Calculated properties

We ran r2SCAN shifted to the HSE06 gap on monoclinic Li2SnO3 and found that its static refractive index n(0) is 1.82, its high-frequency relative permittivity is 3.30, its n at 589 nm is 1.84, its optical birefringence (λ → ∞) is 0.033, its optical birefringence at 589 nm is 0.034 and its constringence is 45. When Ru2InP (Pmmn) is calculated with DFT-r2SCAN, the occupation n_4d per Ru atom is 7.4, the occupied Ru 4d band center relative to the Fermi level is -2.73 eV, the occupation n_5s per In atom is 1.1, the occupied In 5s band center relative to the Fermi level is -5.87 eV, the occupation n_5p per In atom is 1.9 and the occupied In 5p band center relative to the Fermi level is -3.36 eV. When Sr2MgPt2Sn3 (Cm, #8) is calculated with DFT-r2SCAN, the ε2 at 3 eV excluding the intraband (Drude) term is 12 and the ε2 at 5 eV excluding the intraband (Drude) term is 5.8. We ran DFT-r2SCAN on Rb3TiF8 (Cmcm, #63) and found that its nearest-neighbour Ti–F distance is 1.87 Å, its nearest-neighbour spacing d(F–F) is 1.93 Å and its nearest-neighbour Rb–F distance is 2.68 Å. When Ti3Nb3Sb2 (R32, #155) is calculated with DFT-r2SCAN, the enthalpy of formation is -0.40 eV atom⁻¹. We ran DFT-r2SCAN on La5RhAu2 (Pbam) and found that its ε2 at 0.5 eV excluding the intraband (Drude) term is 103, its ε2 at 0.75 eV excluding the intraband (Drude) term is 64, its ε2 at 1 eV excluding the intraband (Drude) term is 38, its ε2 at 1.25 eV excluding the intraband (Drude) term is 27, its ε2 at 1.5 eV excluding the intraband (Drude) term is 24 and its ε2 at 2 eV excluding the intraband (Drude) term is 15. When K2Pd3PtSe6 (R-3m, #166) is calculated with r2SCAN+rVV10 shifted to the HSE06 gap, the no(589 nm) is 4.82 and the RI at 589 nm (along c) is 3.57. When Y3Cu2Al9 (Immm, #71) is calculated with DFT-r2SCAN, the occupation n_4d per Y atom is 2.3, the occupied Y 4d band center relative to the Fermi level is -2.26 eV, the occupation n_3d per Cu atom is 9.7, the occupied Cu 3d band center relative to the Fermi level is -3.92 eV, the occupation n_3p per Al atom is 2.3 and the occupied Al 3p band center relative to the Fermi level is -3.37 eV. When BaCaAuSi3 (Fmmm, #69) is calculated with DFT-r2SCAN, the average imaginary part of the interband relative permittivity (800–2500 nm) is 15. We ran r2SCAN+rVV10 on KP (P212121) and found that its electron mass parallel to the a-axis is 0.32 m₀, its electron effective mass along c is 0.79 m₀ and its me* along b is 3.1 m₀. We ran DFT-r2SCAN on Y4Pd15In (P4/mmm) and found that its average imaginary part of the interband relative permittivity (800–2500 nm) is 20. When thiospinel ZnCo2S4 is calculated with DFT-r2SCAN, the occupation n_3d per Zn atom is 10, the normalized first moment of the occupied Zn 3d projected density of states about the VBM is -6.91 eV, the occupation n_3d per Co atom is 7.6, the normalized first moment of the occupied Co 3d projected density of states about the VBM is -1.67 eV, the occupation n_3p per S atom is 4.7 and the normalized first moment of the occupied S 3p projected density of states about the VBM is -3.59 eV. We ran DFT-r2SCAN on Er5Pd2In4 (Pbam) and found that its mean Bader charge on erbium atoms is 1.44 e, its mean Bader charge on palladium atoms is -1.58 e and its mean Bader charge on indium atoms is -1.01 e. When Sc3Co (P212121, #19) is calculated with DFT-r2SCAN, the net magnetization is 0.00 μB/atom. When Sc6InAs2Te3 (C2/m) is calculated with DFT-r2SCAN, the ε2 at 3 eV excluding the intraband (Drude) term is 10 and the ε2 at 5 eV excluding the intraband (Drude) term is 8.9. We ran DFT-r2SCAN on TiCoPd (C2/m, #12) and found that its mean Bader charge on titanium atoms is 1.42 e, its mean Bader charge on cobalt atoms is -0.53 e and its mean Bader charge on palladium atoms is -0.89 e. When SrBePF (P4/nmm, #129) is calculated with DFT-HSE06, the theoretical smallest direct band-gap energy Eg,dir is 2.02 eV and the theoretical band gap with SOC is 1.99 eV. When NaUSb2S6 (R3, #146) is calculated with r2SCAN+rVV10 shifted to the HSE06 gap, the no(589 nm) is 3.41 and the RI at 589 nm (along c) is 3.22. When La2NiPd (P21/m) is calculated with DFT-r2SCAN, the nearest-neighbour Ni–Pd distance is 2.89 Å and the nearest-neighbour La–Ni distance is 3.00 Å. We ran DFT-r2SCAN on YRu3Si2 (P6/mmm, #191) and found that its relative change in magnetic moment per unit volumetric strain, (dM/M)/(dV/V) is 3.37 and its bulk modulus B is 192 GPa. When CsTl2WBr8 (P2/m, #10) is calculated with r2SCAN+U+rVV10, the g(EF) is 0.10 per eV per atom. We ran r2SCAN+U on KMoF6 (Immm, #71) and found that its occupation n_3p per K atom is 6.0, its normalized first moment of the occupied K 3p projected density of states about the VBM is -11.48 eV, its occupation n_4d per Mo atom is 3.1, its normalized first moment of the occupied Mo 4d projected density of states about the VBM is -5.48 eV, its occupation n_2p per F atom is 5.5 and its normalized first moment of the occupied F 2p projected density of states about the VBM is -4.28 eV. When Sc2ZrNi3 (Cmmm, #65) is calculated with DFT-r2SCAN, the cell volume per atom is 15.9 Å³/atom. We ran DFT-r2SCAN on ZrIrCu (Cmcm) and found that its average Bader volume of Zr is 13.2 Å^3, its average Bader volume of Ir is 22.6 Å^3 and its average Bader volume of Cu is 13.2 Å^3. We ran DFT-r2SCAN on Ta4ZnSi (I422) and found that its density of states at the Fermi level with spin-orbit coupling is 0.54 per eV per atom and its cohesion energy calculated with SO coupling is 6.40 eV atom⁻¹. When Cs2Be3S4 (Ibam, #72) is calculated with DFT-r2SCAN, the conduction-band effective mass is 0.49 m₀. When C5H4NO3PSn (P21/c, #14) is calculated with r2SCAN+rVV10, the average Bader volume of N is 13.8 Å^3, the average Bader volume of H is 6.6 Å^3, the average Bader volume of Sn is 26.1 Å^3, the average Bader volume of C is 11.1 Å^3, the average Bader volume of P is 3.3 Å^3 and the average Bader volume of O is 16.3 Å^3. We ran DFT-r2SCAN on AgMg5S6 (C2/m) and found that its g(EF) is 0.36 per eV per atom. We ran r2SCAN+rVV10 on CaGaI3 (C2/m, #12) and found that its theoretical electronic band gap is 3.19 eV. When Ga5Al (I4/mcm, #140) is calculated with DFT-r2SCAN, the reflectance at a wavelength of 450 nm is 88 %, the reflectance at a wavelength of 550 nm is 87 %, the reflectance at a wavelength of 633 nm is 87 % and the reflectance at a wavelength of 650 nm is 88 %. We ran DFT-r2SCAN on VZn2 (I4/mmm) and found that its average Bader volume of V is 12.2 Å^3 and its average Bader volume of Zn is 14.6 Å^3. When Ti2InSn (P4/mmm, #123) is calculated with DFT-r2SCAN, the magnitude of the spin contribution to the titanium magnetic moment in the presence of SOC is 0.89 μB.